formula	space group	case	method	remark	result
Co7Sn	Fm-3m	+0.8% uniaxial strain along [110]	LAK	-	near-Fermi-level density of states (DOS, window half-width ≈ 0.2 eV) 0.740 states/eV per atom; spin polarization near EF -60.94 %; largest atomic spin magnetic moment 1.968 Bohr magnetons
PtNi₃Ge₂Si₂	Pm, monoclinic	-	LDA	-	near-Fermi-level density of states (DOS, window half-width ≈ 0.2 eV) 0.314 states/eV per atom
V₄MoSi₃	Cmmm, orthorhombic	external pressure of 2 GPa	r2SCAN-L	-	near-Fermi-level density of states (DOS, window half-width ≈ 0.2 eV) 0.781 states/eV per atom
ScPt₅As	P4/mmm, tetragonal	-	HISS	-	near-Fermi-level density of states (DOS, window half-width ≈ 0.2 eV) 0.106 states/eV per atom
CoNi3Cu3	I4mm	-	r²SCAN	-	near-Fermi-level density of states (DOS, window half-width ≈ 0.2 eV) 0.752 states/eV per atom; spin polarization near EF -60.97 %; largest atomic spin magnetic moment 1.893 Bohr magnetons
Hf₃Co₂NiSi₃	P3m1, trigonal	-	LDA	-	near-Fermi-level density of states (DOS, window half-width ≈ 0.2 eV) 0.313 states/eV per atom
Ru8Ga	I4/mmm	on the lattice of Cu8Ga	r²SCAN	-	near-Fermi-level density of states (DOS, window half-width ≈ 0.2 eV) 0.669 states/eV per atom; Voigt–Reuss–Hill shear modulus 254.5 GPa; Young's modulus (Voigt–Reuss–Hill average) 664.9 GPa; elastic tensor component C11 965.4 GPa; elastic tensor component C12 328.7 GPa; elastic tensor component C13 437.6 GPa
yttrium disilicide (YSi₂)	P6/mmm, hexagonal	strained +1.12% in shear between [1-100] and [11-20]	LDA	-	near-Fermi-level density of states (DOS, window half-width ≈ 0.2 eV) 0.582 states/eV per atom; mean carrier speed at the Fermi energy 6.881 10⁵ m/s
K₂BiRuO₆	Fm-3m, cubic	cell parameters taken from K₂NbRuO₆	MS2	-	near-Fermi-level density of states (DOS, window half-width ≈ 0.2 eV) 0.192 states/eV per atom; spin polarization near EF 84.42 %; largest atomic spin magnetic moment 1.831 Bohr magnetons
LaPtGa2	Cmcm	-	vdW-DF-C09	-	near-Fermi-level density of states (DOS, window half-width ≈ 0.2 eV) 0.652 states/eV per atom
C15 NbCo₂	-	-	r2SCAN-L	-	near-Fermi-level density of states (DOS, window half-width ≈ 0.2 eV) 1.595 states/eV per atom
Zr₂HgAl	P4/mmm, tetragonal	-	GGA-PBEsol	-	near-Fermi-level density of states (DOS, window half-width ≈ 0.2 eV) 0.723 states/eV per atom; mean carrier speed at the Fermi energy 4.000 10⁵ m/s; Voigt–Reuss–Hill shear modulus 47.63 GPa; Young's modulus (Voigt–Reuss–Hill average) 125.3 GPa; elastic tensor component C11 149.1 GPa; elastic tensor component C12 93.10 GPa
Ca2Cd3Cu2	C2/m	-1.6% biaxial strain in the (001) plane	r²SCAN	-	near-Fermi-level density of states (DOS, window half-width ≈ 0.2 eV) 0.417 states/eV per atom; energy relative to the unstrained structure 2.860 meV atom⁻¹; average in-plane normal stress (+ tensile, − compressive) -1.258 GPa
MgTiZn	P4/nmm, tetragonal	-	r2SCAN+rVV10	-	near-Fermi-level density of states (DOS, window half-width ≈ 0.2 eV) 0.601 states/eV per atom
FePd₂Rh	I-4m2, tetragonal	-	HISS	-	near-Fermi-level density of states (DOS, window half-width ≈ 0.2 eV) 0.447 states/eV per atom; spin polarization near EF -57.55 %; largest atomic spin magnetic moment 3.621 Bohr magnetons
Ir₇Sn	Fm-3m, cubic	-	r²SCAN	-	near-Fermi-level density of states (DOS, window half-width ≈ 0.2 eV) 0.724 states/eV per atom
BaPb	P63/mmc	-	GGA-PBEsol	doubtful	near-Fermi-level density of states (DOS, window half-width ≈ 0.2 eV) 1.247 states/eV per atom; mean carrier speed at the Fermi energy 3.596 10⁵ m/s
Na₂LiNiH₆	Fm-3m, cubic	-	AM05	-	near-Fermi-level density of states (DOS, window half-width ≈ 0.2 eV) 0.249 states/eV per atom
PtCuGaZn	F-43m, cubic	cell parameters taken from PtCuGaAl	WC	-	near-Fermi-level density of states (DOS, window half-width ≈ 0.2 eV) 0.283 states/eV per atom; mean carrier speed at the Fermi energy 11.16 10⁵ m/s
La2PdAs2	P63/mmc	+3% biaxial strain in the (0001) plane	r2SCAN+rVV10	-	near-Fermi-level density of states (DOS, window half-width ≈ 0.2 eV) 0.088 states/eV per atom
Cr₈Al	I4/mmm, tetragonal	uniaxial strain ε = +1% along [001]	BEEF-vdW	-	near-Fermi-level density of states (DOS, window half-width ≈ 0.2 eV) 0.762 states/eV per atom
Ag₇Cu	Pmmm, orthorhombic	-	r²SCAN	-	near-Fermi-level density of states (DOS, window half-width ≈ 0.2 eV) 0.256 states/eV per atom; total-energy difference E − E_P4/mmm 13.51 meV atom⁻¹
TaTiNb₄Ge₄	P4/m, tetragonal	biaxial ε∥ = +1.5%, (110) plane	r²SCAN	-	near-Fermi-level density of states (DOS, window half-width ≈ 0.2 eV) 0.507 states/eV per atom; energy relative to the unstrained structure 7.438 meV atom⁻¹; average in-plane normal stress (+ tensile, − compressive) 4.834 GPa
CaLaSe₂	P4/mmm, tetragonal	biaxial ε∥ = +0.75%, (001) plane	LDA	-	near-Fermi-level density of states (DOS, window half-width ≈ 0.2 eV) 0.298 states/eV per atom; mean carrier speed at the Fermi energy 8.191 10⁵ m/s; energy relative to the unstrained structure 1.699 meV atom⁻¹; average in-plane normal stress (+ tensile, − compressive) 1.362 GPa